DFT results

DFT (r2SCAN) predicts that Mo2CrMn5B2 [P4/mbm] has a saturation magnetic polarisation Js of 0.075 T and a spin polarisation P(EF) of -7 %.

r2SCAN+rVV10 gives monoclinic Y4GeSb2As [P2/m] a volume-normalised absorption cross-section of a small spherical particle in water over 400–700 nm of 16 μm²/μm³ and a volume-normalised absorption cross-section of a small spherical particle in water over 700–1350 nm of 11 μm²/μm³.